DFT results

[PBEsol] a single Co adatom on Ir(111) under 3% of biaxial tension (remark: the same calculation in r2SCAN+rVV10 missed its lab check on metal adatoms): ΔE_ads from the free atom (negative = exothermic) = -4.992 eV